First-principles data

The 12 Ga atoms in amorphous Ga-Zn mixed oxide with a molar Ga-to-Zn ratio of 1:5 (non-defective cell, melt-quench realization 5) was studied in r2SCAN (remark: not checked against measurements; a learned potential made the glass), where its site-to-site standard deviation of the initial-state gallium 1s core-level shift equals 0.19 eV, its lowest initial-state Ga 1s BE shift relative to the site average equals -0.50 eV and its maximum initial-state Ga 1s binding-energy shift relative to the mean over these atoms equals 0.26 eV.

The 36 Ga atoms in amorphous In-Ga-Zn oxide (In:Ga:Zn = 1:2:1) (defect-free, quenched sample 8) was studied in r2SCAN (remark: not checked against measurements; a learned potential made the glass), where its site-to-site standard deviation of the initial-state gallium 1s core-level shift equals 0.26 eV, its lowest initial-state Ga 1s BE shift relative to the site average equals -0.48 eV and its maximum initial-state Ga 1s binding-energy shift relative to the mean over these atoms equals 0.49 eV.